DFT results

- Ni₂Pd₂Cu in Cmcm: optB86b-vdW net moment 0.35 μB per atom
- Zr₅Pb₃Sn in P6₃/mcm, aluminum-on-tin substitution (Al(Sn)), 1 in 4: PBEsol substitution energy 0.14 eV
- Sc6As2S in C2/m, (010) surface, 7.4 Å film: PBEsol work function 3.33 eV
- Zr₄FeCo in I422: r2SCAN+rVV10 density of states within about 0.4 eV of the Fermi level 0.934 states/eV per atom
- CoCu₂Al₄ in R-3m, neutral cobalt-on-copper antisite defect (Co(Cu)), 28-atom cell, from the pure elements: AM05 (remark: doubtful: it includes the strain energy of another functional's geometry) defect formation energy -0.34 eV
- ZrTi₆Sb₆ in P6/mmm: optB88-vdW calculated band gap 0.00 eV
- Fe₂AlSi in P4/mmm, (110)-oriented surface, 15.7 Å film: r2SCAN work function 4.63 eV
- Ca₂Zn₃Ga₄Al in P-4m2: r2SCAN lattice constant a 4.111 Å, lattice constant c 11.15 Å
- Ni₅Al₃ in Cmmm, manganese-on-nickel substitution (Mn(Ni)) (next to 4 Al and 8 Ni), 1 in 20: LDA (remark: doubtful: it includes the strain energy of another functional's geometry) substitution energy 1.06 eV
- orthorhombic beryllium silicon nitride in Pna2₁, bismuth-on-beryllium substitution (Bi(Be)), 1 in 8: r2SCAN calculated widest gap near the Fermi level 1.642 eV, calculated gap between filled and empty levels 0.495 eV
- Sc₂PtPd, (110)-oriented film, about 9 Å thick, with Ru for the outermost Pd: HSE06 (remark: doubtful) density of states within about 0.2 eV of the Fermi level 0.433 states/eV per atom
- beta-barium hexafluorozirconate, (110)-oriented surface, 15.8 Å film: PBEsol calculated band gap 6.29 eV